Computed values

amorphous Al$_2$O$_3$ bearing 7.2 fluorine atoms per square nanometer, inhibitor layer of aniline (bound by aniline → aniline*), 1.11 nm² supercell | optB88-vdW//r2SCAN+rVV10 (remark: r2SCAN+rVV10 missed its lab check on layers' densities and losses; one more molecule would fit; one patch of a glass that a learned potential made; the slab has a lower form) | saturation coverage (until sites run out or further molecules gain over 0.5 eV less than the first): 0.9 molecules per nm²
methylated amorphous SiO$_2$ as a model for SiOCH, with 2.8 Si–CH$_3$ nm⁻² and 1.4 OH nm⁻², inhibitor layer of trimethoxy(phenyl)silane (bound by SiPh(OMe)3 + H* → SiC8H11O2* + CH4O), 1.45 nm² supercell | rev-vdW-DF2//r2SCAN+rVV10 (remark: r2SCAN+rVV10 missed its lab check on layers' densities and losses; another form might fill its gaps; one patch of a glass that a learned potential made; the slab may have a lower form; this layer may not form) | saturation coverage (until sites run out or further molecules gain over 0.5 eV less than the first): 0.7 molecules per nm²